BaPbTi₂O₆ (P4mm) was studied in MACE-MPA-0 (machine-learned potential), where its ΔH_mix relative to PbTiO₃ (P4mm) and BaTiO₃ (P4mm) equals 5.730 meV/atom.